Calculated properties

- wurtzite zinc monoxide (P6$_3$mc, no. 186), $\mathrm{Ru_{Zn}}$ defect, charge +1, spin 5/2, about C3v symmetry, nucleus: Zn with 4 O at 1.95 to 2.02 Å, 3.29 Å from the atom with the most spin, mean of 3 alike: PBEsol on HSE06 geometries (remark: the isotropic part lacks core polarization) ⁶⁷Zn isotropic hyperfine interaction A$_{iso}$ 1.34 MHz, ⁶⁷Zn dipolar hyperfine coupling T (A∥ = a$_{iso}$ + 2T) 0.28 MHz
- [1$\bar{2}$10] symmetric tilt grain boundary with (10$\bar{1}$1) boundary plane in hcp Ru: r²SCAN (remark: not checked against measurements) W$_{sep}$ 5.73 J/m2
- (110)-oriented Mo with a (2×1) superstructure of O in threefold hollows (one O per two surface Mo atoms), reaction RuO4 → RuO3* + O*, A = 1.12 nm², P = 10 Pa: transition-state theory on r2SCAN+rVV10 (remark: this method missed its lab check on sticking probabilities; a higher saddle may lie on the way; other bonds change too) log k$_b$ (base 10, backward reaction, s⁻¹) at 250 °C 11.2
- N on O's site in amorphous In-Ga-Zn oxide (In:Ga:Zn = 1:1:2), at an O site originally bonded to Ga at 1.88 Å, Zn at 2.02 Å, Zn at 2.07 Å, Zn at 2.08 Å: HSE06 (remark: a learned potential made the glass; not checked against measurements, and a related check on crystals missed; a single hole may be bound too weakly; one site in one model; may include the glass's own relaxation; includes a lasting rearrangement of the glass) transition level ε(-1/0) measured down from the CBM 1.60 eV, transition level ε(-1/0) measured from the VBM 0.97 eV
- a-HfO$_2$ slab with 6.7 surface OH per nm², reaction C3H9OSi* + H* → C3H10OSi at a full inhibitor layer of (diethylamino)trimethylsilane (bound by SiMe3(NEt2) + H* → SiC3H9* + C4H11N; 2.5 per nm²), lateral cell area: 1.19 nm²: transition-state theory on rev-vdW-DF2//r2SCAN+rVV10 (remark: r2SCAN+rVV10 missed its lab check on layers' densities and losses; one patch of a glass that a learned potential made; the loss may only thin the layer) log₁₀ of the net reaction rate per surface site (s⁻¹) at 150 °C, side reactions ignored -1.5, log₁₀ of the net reaction rate per surface site (s⁻¹) at 250 °C, side reactions ignored 2.4, log₁₀ of the net reaction rate per surface site (s⁻¹) at 350 °C, side reactions ignored 4.6, log₁₀ of the net reaction rate per surface site (s⁻¹) at 450 °C, side reactions ignored 5.9
- the gas-phase dissociative ionization e⁻ + ZrCl4(NHMe2) → ZrCl3(NHMe2) + Cl⁺ + 2 e⁻: B2GP-PLYP-D3(BJ)//ωB97X-D3(BJ) (remark: not checked against measurements) E$_{th}$ (thermochemical, 0 K) 17.67 eV
- Hf(HCl)NCl on Hf/N-terminated HfN(100): RPBE//rev-vdW-DF2 (remark: the same calculation in rev-vdW-DF2 missed its lab check; the program warned about an electronic state) formation energy referenced to solid Hf and gas-phase HCl, NH$_3$ and H$_2$ -1.89 eV
- atomic N adsorbed on hydroxylated β-Ga2O3(010), with 5.8 terminal OH and 5.8 bridging OH per nm², coverage 0.73 per nm², reacted: NOH (with OH from the surface, on Ga): RPBE-D3//r2SCAN+rVV10 (remark: not checked against measurements; other products may be lower) reactive adsorption energy from the gas (negative if exothermic) -1.95 eV
- ligand substitution reaction [In(H$_2$O)$_6$]³⁺ + CH$_4$N$_2$S → [In(CH$_4$N$_2$S)(H$_2$O)$_5$]³⁺ + H$_2$O in water, ligand, in any protonation state: thiourea: PBE0-D3(BJ)/SMD//B3LYP-D4 with 12 explicit outer waters (remark: the same calculation in ωB97M-V/SMD missed its lab check; the method's mean absolute error on like measurements is 2.2 log units; a structure keeps a stray imaginary mode) base-10 logarithm of the binding constant K at 25 °C 1.5
- isolated neutral Ca–Ge atom pair, lowest-lying state found, taken as positive with the positive pole at Ge: scalar-relativistic r2SCAN μ at 0.2 Å separation 0.38 D, μ at 0.25 Å separation -0.22 D, μ at 0.3 Å separation -2.24 D, μ at 0.35 Å separation -3.50 D, μ at 0.4 Å separation -4.50 D, μ at 0.45 Å separation -1.16 D
- substitutional Al on the Ga site near the a-SiO$_2$/a-InGaZnO$_4$ interface, model 2, d$_{int}$ = 6.4 Å (in a-InGaZnO$_4$, from interface #1): TASK (remark: one site in one model; shallow levels aren't counted) only stable charge state within the gap of amorphous InGaZnO$_4$ 0.00 e
- hexagonal cadmium(II) selenide (P6$_3$mc, no. 186), extrinsic stacking fault on (0001): HSE06 on r2SCAN geometries potential energy offset for electrons across the fault, cation-face side minus anion-face side -0.085 eV
- substitutional Ta at the Ir site 3.5 Å below the Si-terminated IrSi(011) surface, lattice parameters b < a < c: RPBE on rescaled rev-vdW-DF2 geometries (remark: the same calculation in rev-vdW-DF2 missed its lab check on pure metals) substitution energy E$_{sub}$ (Ta on the Ir site, elemental solid reference states) 0.75 eV
- gaseous Ni(CO)2, name: dicarbonylnickel: ωB97M-V//ωB97X-D3(BJ) C-centred 2p character of the orbital holding the additional electron in the structurally relaxed anion 65 %, O-centred 2p character of the orbital holding the additional electron in the structurally relaxed anion 22 %, proportion of the additional electron's orbital in the relaxed negative ion not described by the free atoms' occupied shells 13 %, r$_{rms}$ (added-electron orbital, anion at its optimized geometry) 2.4 angstrom
- rhombohedral IGZO (R3m, no. 160), $\mathrm{Cr_{Ga}}$ defect, ordered host, defect charge +1, spin moment 2 μ$_B$ per defect, carrier scattering of phonons omitted, direction-averaged: HSE06 (partly with r2SCAN force constants) + T-matrix and Boltzmann transport (remark: the same calculation in r2SCAN missed its lab check on dopants that give free carriers; the defect's scattering is probably a little low; leaves out scattering by the defect's spin or reorientation; the real, disordered material conducts heat much less well) k$_L$ (300 K, defect conc. 1e17 cm⁻³) 25.4 W/m-K, k$_L$ (300 K, defect conc. 1e18 cm⁻³) 25.4 W/m-K, phonon contribution to the thermal conductivity at 300 K with 1 × 10¹⁹ defects per cm³ 25.3 W/m-K, κ$_L$ at 300 K with 1 × 10²⁰ defects/cm³ 24.4 W/m-K, lattice thermal conductivity κ$_L$ (300 K, 1e21 defects/cm³) 19.5 W/m-K
- aqueous Si(OH)F$_2$-H + F⁻ reaction (Si–H scission), 3 added explicit waters, c(etchant) = 1 mol/L, along the associative path: ωB97M-V/SMD//B3LYP-D4 (remark: this method missed its lab check; no saddle was found, so a constrained structure stands in for it) electronic energy ΔE of the first TS (formation of the silicon-fluorine bond) with the isolated reactants as zero -36.1 kJ mol⁻¹
- tetragonal Al$_3$Ru$_2$ (I4/mmm, no. 139), jump of one host Ru atom into a neighboring Ru vacancy, migration path of 3.02 Å, initial-to-final site vector (0, 0, -0.21) in crystal coordinates: PBEsol (remark: not checked against measurements) migration barrier 2.12 eV
- a-InGaZnO (In:Ga:Zn = 2:2:1), O atom (bonded to 1 In, 1 Ga and 1 Zn; 3.54 Å from the defect) at interstitial H (charge +1; as a hydroxyl; nearest metals Zn at 2.4 Å, In at 2.6 Å, In at 2.7 Å, Zn at 2.8 Å and Ga at 2.9 Å): HSE06 on r2SCAN geometries (remark: such values missed their lab check; a learned potential made the glass; the sign means little, as η is near 1) ¹⁷O quadrupolar coupling constant C_Q 5.29 MHz
- wurtzite Al0.75Sc0.25N with Si on 2.08% of the cation sites and C on 2.08% of the anion sites, stress-free, one quasi-random Al35Sc12SiCN47 cell, single domain: HSE06 (remark: not checked against measurements) C11 335 GPa, C12 150 GPa, C13 130 GPa, C33 243 GPa, C44 109 GPa
- alpha-gallium mononitride, ($\mathrm{V_{Ga}}$–$\mathrm{O_{N}}$) defect complex, charge 0, spin 1, about Cs symmetry, nucleus: Ga with 4 N at 1.93 to 1.94 Å, 1.93 Å from the atom with the most spin, mean of 2 alike: DD-PBE0 on HSE06 geometries (remark: the ground state is unsure) nuclear quadrupole coupling constant (NQCC) of gallium-69 7.82 MHz, Voronoi spin population of the atom -0.001 electrons
- clean (100)-oriented TiN surface, B atom (bonded to 3 F, and to N of the surface) of intact adsorbed BF3, θ = 0.86 nm⁻²: RPBE ΔSCF on r2SCAN+rVV10 geometries (remark: its lab check passed, but had no case like this) B 1s core-electron binding energy (CEBE) from E$_F$ on a scale anchored to one measured line 194.38 eV
- Σ5 (310)[001] symmetric tilt grain boundary of Cu3Au-type Al$_3$Sc with substitutional Si on Sc sites, number of solute atoms per unit GB area = 0.95 nm⁻²: r2SCAN + Landauer transport (remark: this method missed its lab check on pure metals' clean boundaries; may not be converged) RA_doped − RA_clean 0.080 fΩ m², RA 1.87 fΩ m², average electron reflection coefficient 52.0 %, conductance per area from the Landauer formula 0.2775 ×10¹⁵ S/m²
- alpha-aluminum(III) oxide, $\mathrm{Cr_{Al}}$ defect, lowest formation energy configuration for each q: HSE06 (remark: not checked against measurements) Ω$_{rel}$ at q = 0 3.1 Å³
- isolated neutral Mg–Rb atom pair, lowest electronic state found, head-on collision, vs. center-of-mass energy: scalar-relativistic CCSD(T) (remark: not checked against measurements) minimum interatomic separation R$_{min}$ in a collision at 1 eV 2.759 angstrom, minimum interatomic separation R$_{min}$ in a collision at 3 eV 2.251 angstrom, minimum interatomic separation R$_{min}$ in a collision at 10 eV 1.708 angstrom, minimum interatomic separation R$_{min}$ in a collision at 30 eV 1.346 angstrom, minimum interatomic separation R$_{min}$ in a collision at 100 eV 0.984 angstrom, minimum interatomic separation R$_{min}$ in a collision at 300 eV 0.714 angstrom
- gaseous Ru(NMe2)2⁺, doublet, cation of: bis(dimethylamido)ruthenium: r2SCAN-D4//ωB97X-D3(BJ) ΔE$_{el}$(doublet → quartet) 0.18 eV
- gaseous Ta(NMe2), name: (dimethylamido)tantalum: ωB97M-V//ωB97X-D3(BJ) (remark: not checked against measurements) EA_v 0.07 eV, EA_adiab 0.16 eV, vertical photodetachment energy of the anion 0.22 eV
- surface reaction CHNH_ads → CH_ads + NH_ads over W(110): harmonic transition-state theory on r2SCAN+rVV10//rev-vdW-DF2 (remark: the same calculation in rev-vdW-DF2 missed its lab check on barriers) log10 k$_{fwd}$ (s⁻¹) at 200 °C 7.4, log10 k$_{fwd}$ (s⁻¹) at 300 °C 8.4, log10 k$_{fwd}$ (s⁻¹) at 400 °C 9.1, 300 °C reverse rate constant per site at unit coverages, log10(k/s⁻¹) -5.3
- SiF_ads + H_ads -> HF_ads + Si_ads on Mo$_5$Si$_3$(110) (Si-terminated): RPBE//rev-vdW-DF2 (remark: not checked against measurements) reaction energy for separately adsorbed reactants and products 1.75 eV
- tetragonal moly disilicide (I4/mmm, no. 139), $\mathrm{In_{Si}}$ defect: RPBE + defect scattering theory (remark: not checked against measurements; only the initial slope, as a whole at.% may add far less; may not be converged with the cell's size) orientationally averaged specific residual resistivity (dilute limit) 13.0 μΩ cm per at.%
- gaseous Mg(NEt2)(OH), name: (diethylamido)(hydroxo)magnesium: ωB97X-D3(BJ) zero-point energy E$_{ZP}$ 4.093 eV
- electron-induced dipolar dissociation of gaseous CH$_3$CF$_3$ into H⁻ and rearranged CF$_3$CH$_2$⁺, parent molecule: 1,1,1-trifluoroethane: B2GP-PLYP-D3(BJ)//ωB97X-D3(BJ) (remark: not checked against measurements) E$_{th}$ (thermochemical, 0 K) 12.89 eV
- gas-phase dissociative ionization e⁻ + CoEt(CO)3 → CoEt(CO)2 + CO⁺ + 2 e⁻: PBE0-D3(BJ)//ωB97X-D3(BJ) (remark: not checked against measurements) E$_{th}$ (thermochemical, 0 K) 15.11 eV